Calculations on FeFrS2 (C2/c, no. 15) with r²SCAN+rVV10 yield an electrons per atom (filled shells, Fe 3d) of 6.2, a band centre from the valence band top (filled shells, Fe 3d) of -3.58 eV, an electrons per atom (filled shells, S 3p) of 4.9 and a band centre from the valence band top (filled shells, S 3p) of -2.39 eV. Calculations on Bi2LaO4Br (P4/mmm, no. 123) with DFT-r2SCAN yield an electrons per atom (filled shells, Bi 6p) of 1.4, a band centre from the valence band top (filled shells, Bi 6p) of -3.26 eV, an electrons per atom (filled shells, O 2p) of 4.9, a band centre from the valence band top (filled shells, O 2p) of -2.02 eV, an electrons per atom (filled shells, Br 4p) of 5.6 and a band centre from the valence band top (filled shells, Br 4p) of -1.45 eV. With DFT-r2SCAN, we obtain for IrGaCa2O6 (P21/c, no. 14) an electrons per atom (filled shells, O 2p) of 5.1 and a band centre from the valence band top (filled shells, O 2p) of -3.58 eV. With DFT-r2SCAN, we obtain for Sn4In2Ba3 (C2/m, no. 12) an electrons per atom (filled shells, Ba 5p) of 6.0, a band centre from the Fermi level (filled shells, Ba 5p) of -14.26 eV, an electrons per atom (filled shells, In 5s) of 1.2, a band centre from the Fermi level (filled shells, In 5s) of -5.87 eV, an electrons per atom (filled shells, In 5p) of 2.2 and a band centre from the Fermi level (filled shells, In 5p) of -3.29 eV. With DFT-r2SCAN, we obtain for Sm2NiGa9Ge2 (P4/nmm) an electrons per atom (filled shells, Ga 4p) of 2.0, a band centre from the Fermi level (filled shells, Ga 4p) of -3.78 eV, an electrons per atom (filled shells, Ge 4s) of 1.3, a band centre from the Fermi level (filled shells, Ge 4s) of -8.62 eV, an electrons per atom (filled shells, Ge 4p) of 2.6 and a band centre from the Fermi level (filled shells, Ge 4p) of -3.49 eV. Calculations on ordered AlSb0.25As0.75 (P-43m, no. 215) with r²SCAN+rVV10 yield an electrons per atom (filled shells, Al 3p) of 1.8, an electrons per atom (filled shells, Sb 5s) of 1.4, a band centre from the valence band top (filled shells, Sb 5s) of -9.18 eV, an electrons per atom (filled shells, Sb 5p) of 3.7, a band centre from the valence band top (filled shells, Sb 5p) of -2.21 eV and an electrons per atom (filled shells, As 4s) of 1.4. With r²SCAN+rVV10, we obtain for C7H10Cl2F6N3O4P3 (P21, no. 4) an electrons per atom (filled shells, F 2p) of 5.2 and a band centre from the valence band top (filled shells, F 2p) of -5.16 eV. With DFT-r2SCAN, we obtain for Al4Au4La (P42/nmc, no. 137) an electrons per atom (filled shells, Al 3p) of 2.4 and a band centre from the Fermi level (filled shells, Al 3p) of -3.68 eV. With r²SCAN+U, we obtain for V6Cu2O15 (P-1, no. 2) an electrons per atom (filled shells, Cu 3d) of 9.5, a band centre from the Fermi level (filled shells, Cu 3d) of -1.42 eV, an electrons per atom (filled shells, V 3d) of 2.9, a band centre from the Fermi level (filled shells, V 3d) of -4.87 eV, an electrons per atom (filled shells, O 2p) of 4.8 and a band centre from the Fermi level (filled shells, O 2p) of -4.79 eV. Calculations on Lu6SeO12 (R-3) with DFT-r2SCAN yield an electrons per atom (filled shells, Lu 5d) of 1.2, a band centre from the valence band top (filled shells, Lu 5d) of -2.91 eV, an electrons per atom (filled shells, Lu 4f) of 14, a band centre from the valence band top (filled shells, Lu 4f) of -1.82 eV, an electrons per atom (filled shells, Se 4p) of 1.5 and a band centre from the valence band top (filled shells, Se 4p) of -6.55 eV. With r²SCAN+rVV10, we obtain for MnAg5Te6 (C2/m, no. 12) an electrons per atom (filled shells, Te 5p) of 4.6 and a band centre from the Fermi level (filled shells, Te 5p) of -2.92 eV. With DFT-r2SCAN, we obtain for SnIn3Au4Ba2 (P-4m2, no. 115) an electrons per atom (filled shells, In 5p) of 2.4, a band centre from the Fermi level (filled shells, In 5p) of -2.73 eV, an electrons per atom (filled shells, Sn 5s) of 1.6, a band centre from the Fermi level (filled shells, Sn 5s) of -7.21 eV, an electrons per atom (filled shells, Sn 5p) of 3.0 and a band centre from the Fermi level (filled shells, Sn 5p) of -2.80 eV. Calculations on CdPbTl4O8 (R3m, no. 160) with DFT-r2SCAN yield an electrons per atom (filled shells, Tl 6s) of 1.0, a band centre from the Fermi level (filled shells, Tl 6s) of -6.46 eV, an electrons per atom (filled shells, Tl 6p) of 0.7, a band centre from the Fermi level (filled shells, Tl 6p) of -4.61 eV, an electrons per atom (filled shells, Pb 6s) of 1.1 and a band centre from the Fermi level (filled shells, Pb 6s) of -8.76 eV. Calculations on CoY4Ge8 (Pmm2, no. 25) with DFT-r2SCAN yield an electrons per atom (filled shells, Y 4d) of 2.2, a band centre from the Fermi level (filled shells, Y 4d) of -2.47 eV, an electrons per atom (filled shells, Co 3d) of 8.0, a band centre from the Fermi level (filled shells, Co 3d) of -1.85 eV, an electrons per atom (filled shells, Ge 4s) of 1.4 and a band centre from the Fermi level (filled shells, Ge 4s) of -8.39 eV. Calculations on SiTe (C2) with r²SCAN+rVV10 yield an electrons per atom (filled shells, Si 3p) of 2.6, an electrons per atom (filled shells, Te 5s) of 1.8, a band centre from the valence band top (filled shells, Te 5s) of -11.23 eV, an electrons per atom (filled shells, Te 5p) of 4.2 and a band centre from the valence band top (filled shells, Te 5p) of -2.89 eV. Calculations on ordered Sr0.5Ca0.5La (R3m, no. 160) with DFT-r2SCAN yield an electrons per atom (filled shells, La 5d) of 2.3, a band centre from the Fermi level (filled shells, La 5d) of -0.83 eV, an electrons per atom (filled shells, La 4f) of 0.1 and a band centre from the Fermi level (filled shells, La 4f) of -0.63 eV. With DFT-r2SCAN, we obtain for GaBaON (Pca21, no. 29) an electrons per atom (filled shells, Ba 5p) of 5.9, a band centre from the valence band top (filled shells, Ba 5p) of -12.57 eV, an electrons per atom (filled shells, Ga 4s) of 0.7, a band centre from the valence band top (filled shells, Ga 4s) of -7.44 eV, an electrons per atom (filled shells, Ga 4p) of 1.0 and a band centre from the valence band top (filled shells, Ga 4p) of -3.47 eV. With DFT-r2SCAN, we obtain for In2RuY4 (C2/m, no. 12) an electrons per atom (filled shells, In 5p) of 2.5 and a band centre from the Fermi level (filled shells, In 5p) of -1.70 eV. With DFT-r2SCAN, we obtain for Mn5S6 (C2/m) an electrons per atom (filled shells, Mn 3d) of 5.2, a band centre from the Fermi level (filled shells, Mn 3d) of -3.59 eV, an electrons per atom (filled shells, S 3p) of 5.0 and a band centre from the Fermi level (filled shells, S 3p) of -3.75 eV. With DFT-r2SCAN, we obtain for Bi2Ag2BaO6 (C2/m, no. 12) an electrons per atom (filled shells, Bi 6p) of 1.2, a band centre from the Fermi level (filled shells, Bi 6p) of -4.74 eV, an electrons per atom (filled shells, O 2p) of 5.0 and a band centre from the Fermi level (filled shells, O 2p) of -3.26 eV. With DFT-r2SCAN, we obtain for apatite-type Ba10P6O24S an electrons per atom (filled shells, Ba 5p) of 5.9, a band centre from the valence band top (filled shells, Ba 5p) of -11.39 eV, an electrons per atom (filled shells, P 3p) of 1.1, a band centre from the valence band top (filled shells, P 3p) of -5.60 eV, an electrons per atom (filled shells, O 2p) of 5.2 and a band centre from the valence band top (filled shells, O 2p) of -3.35 eV. Calculations on NbAgRb2S4 (Fddd, no. 70) with r²SCAN+rVV10 yield an electrons per atom (filled shells, Rb 4p) of 6.0, a band centre from the valence band top (filled shells, Rb 4p) of -10.27 eV, an electrons per atom (filled shells, Ag 4d) of 9.8, a band centre from the valence band top (filled shells, Ag 4d) of -3.45 eV, an electrons per atom (filled shells, Nb 4d) of 4.0 and an electrons per atom (filled shells, S 3p) of 4.7. Calculations on SnZn2Au9Ca2 (C222, no. 21) with DFT-r2SCAN yield an electrons per atom (filled shells, Au 5d) of 9.8, a band centre from the Fermi level (filled shells, Au 5d) of -4.69 eV, an electrons per atom (filled shells, Zn 3d) of 10, a band centre from the Fermi level (filled shells, Zn 3d) of -7.73 eV, an electrons per atom (filled shells, Sn 5s) of 1.6 and a band centre from the Fermi level (filled shells, Sn 5s) of -8.08 eV. Calculations on CuAc2KO5 (P4/mbm, no. 127) with DFT-r2SCAN yield an electrons per atom (filled shells, Ac 5f) of 0.4, a band centre from the valence band top (filled shells, Ac 5f) of -1.65 eV, an electrons per atom (filled shells, O 2p) of 4.8 and a band centre from the valence band top (filled shells, O 2p) of -1.84 eV. With r²SCAN+rVV10, we obtain for TcKCl3 (C2/c, no. 15) an electrons per atom (filled shells, K 3p) of 6.0, a band centre from the valence band top (filled shells, K 3p) of -13.56 eV, an electrons per atom (filled shells, Tc 4d) of 5.7, a band centre from the valence band top (filled shells, Tc 4d) of -2.90 eV, an electrons per atom (filled shells, Cl 3p) of 5.5 and a band centre from the valence band top (filled shells, Cl 3p) of -3.80 eV. Calculations on Sn2PdBaGe (I4mm, no. 107) with DFT-r2SCAN yield an electrons per atom (filled shells, Ba 5p) of 6.0, a band centre from the Fermi level (filled shells, Ba 5p) of -13.75 eV, an electrons per atom (filled shells, Pd 4d) of 9.4, a band centre from the Fermi level (filled shells, Pd 4d) of -3.47 eV, an electrons per atom (filled shells, Sn 5s) of 1.6 and a band centre from the Fermi level (filled shells, Sn 5s) of -7.06 eV. With DFT-r2SCAN, we obtain for CrRbO3Cl (P21/c, no. 14) an electrons per atom (filled shells, Rb 4p) of 6.0, a band centre from the valence band top (filled shells, Rb 4p) of -7.89 eV, an electrons per atom (filled shells, Cr 3d) of 4.0, a band centre from the valence band top (filled shells, Cr 3d) of -3.22 eV, an electrons per atom (filled shells, Cl 3p) of 5.4 and a band centre from the valence band top (filled shells, Cl 3p) of -1.49 eV. With DFT-r2SCAN, we obtain for Ga2Zn6Ca (P4/mmm, no. 123) an electrons per atom (filled shells, Zn 3d) of 10, a band centre from the Fermi level (filled shells, Zn 3d) of -7.88 eV, an electrons per atom (filled shells, Ga 4s) of 1.4, a band centre from the Fermi level (filled shells, Ga 4s) of -6.91 eV, an electrons per atom (filled shells, Ga 4p) of 3.3 and a band centre from the Fermi level (filled shells, Ga 4p) of -3.08 eV. Calculations on Ag4CuCl7 (Cm) with r²SCAN+U+rVV10 yield an electrons per atom (filled shells, Ag 4d) of 9.8, a band centre from the Fermi level (filled shells, Ag 4d) of -2.46 eV, an electrons per atom (filled shells, Cu 3d) of 9.4, a band centre from the Fermi level (filled shells, Cu 3d) of -3.85 eV, an electrons per atom (filled shells, Cl 3p) of 5.5 and a band centre from the Fermi level (filled shells, Cl 3p) of -3.05 eV. Calculations on Ti4Ir5Cu (P4/mmm) with DFT-r2SCAN yield an electrons per atom (filled shells, Ti 3d) of 2.8, a band centre from the Fermi level (filled shells, Ti 3d) of -3.33 eV, an electrons per atom (filled shells, Ir 5d) of 8.0, a band centre from the Fermi level (filled shells, Ir 5d) of -3.76 eV, an electrons per atom (filled shells, Cu 3d) of 9.7 and a band centre from the Fermi level (filled shells, Cu 3d) of -2.92 eV. With DFT-r2SCAN, we obtain for Au2Pd4La2Ge (I4/mmm, no. 139) an electrons per atom (filled shells, La 5d) of 1.9, a band centre from the Fermi level (filled shells, La 5d) of -3.32 eV, an electrons per atom (filled shells, La 4f) of 0.2, a band centre from the Fermi level (filled shells, La 4f) of -2.80 eV, an electrons per atom (filled shells, Pd 4d) of 9.3 and a band centre from the Fermi level (filled shells, Pd 4d) of -3.23 eV. Calculations on Ti3Ba2S8 (C2/m, no. 12) with r²SCAN+rVV10 yield an electrons per atom (filled shells, Ba 5p) of 6.0, a band centre from the valence band top (filled shells, Ba 5p) of -12.25 eV, an electrons per atom (filled shells, Ti 3d) of 2.5, an electrons per atom (filled shells, S 3p) of 4.8 and a band centre from the valence band top (filled shells, S 3p) of -2.25 eV.